DFT results

[transition-state theory on ωB97M-V//r²SCAN+rVV10] a-SiO₂ (4.1 OH/nm²), N,N-dimethylaniline adsorbed, lateral cell area: 1.45 nm² (remark: not checked against measurements; one patch of a glass that a learned potential made; the slab has a lower form): Arrhenius activation energy of molecular desorption at 250 °C = 1.00 eV, log10[k_des,mol (s⁻¹)] at 150 °C = 5.7, log10[k_des,mol (s⁻¹)] at 250 °C = 8.0, log10[k_des,mol (s⁻¹)] at 350 °C = 9.5, log10[k_des,mol (s⁻¹)] at 450 °C = 10.6